{"formula": "the reaction chd* → cyclo[CH2CHCHCHCHCH]* + H* on Rh(111) precovered with 3.0 CH2CHCH2 per nm²", "case": "1.01 nm² cell, chd: 1,3-cyclohexadiene", "xc": "rev-vdW-DF2", "remark": "the barrier may be too high, as the path starts above the reactants' lowest state; the layer rearranges into a higher form than its reference, and a lower one may exist", "C-H distance in the transition state (breaking bond) [Å]": 1.33, "magnitude of the transition state's imaginary frequency (rigid slab) [cm-1]": 311, "net Bader charge on the adsorbate in the transition state [e]": -0.16, "zero-point correction to the forward barrier [eV]": -0.12}
{"formula": "the reaction Ru(tmm)(CO)3* + O* → Ru(CH2C(CH)CH2)(CO)3* + OH* on Ru(10-15) precovered with 8.9 O per nm²", "case": "1.69 nm² cell, tmm: trimethylenemethane", "xc": "rev-vdW-DF2", "remark": "the layer has a lower arrangement that the search missed; the barrier may be far too high, as the path may not begin at the reactant's lowest pose; the layer rearranges into a higher form than its reference, and a lower one may exist; the search may have missed a lower arrangement of the layer", "C-H distance in the transition state (breaking bond) [Å]": 1.38, "H-O distance in the transition state (forming bond) [Å]": 1.39, "magnitude of the transition state's imaginary frequency (rigid slab) [cm-1]": 1381, "net Bader charge on the adsorbate in the transition state [e]": -1.05, "zero-point correction to the forward barrier [eV]": -0.19}
{"formula": "elementary step chd* → cyclo[CH2CHCHCHCHCH]* + H* on Ir(111) with coadsorbed Cl at 6.8 per nm²", "case": "1.03 nm² cell, chd: 1,3-cyclohexadiene", "xc": "rev-vdW-DF2", "remark": "the barrier may be too high, as the path starts above the reactants' lowest state; the layer rearranges into a higher form than its reference, and a lower one may exist", "C-H distance in the transition state (breaking bond) [Å]": 1.48, "magnitude of the transition state's imaginary frequency (rigid slab) [cm-1]": 700, "net Bader charge on the adsorbate in the transition state [e]": 0.20, "zero-point correction to the forward barrier [eV]": -0.13}